Calculations on the (100) surface of KLi2PS4 [I-42m] (6.5 Å film) with PBEsol (remark: doubtful: it includes the strain energy of another functional's geometry) yield a surface formation energy of 0.3 J/m^2.

With r2SCAN, we obtain for rhombohedral NbTaLi2O6 [R3] (remark: doubtful) a me* of 2.40 m0.

Calculations on a neutral Li_{i} center in beta-Si3N4 (28-atom cell) with SCAN (remark: doubtful) yield a total spin magnetic moment of the cell of 0.000 μB and a largest single-site spin moment (m_max) of 0.000 μB.

With MACE-MPA-0 (machine-learned potential), we obtain for orthorhombic Hg4Ca3Ba3 [Amm2] a bulk modulus B0 of 22 GPa.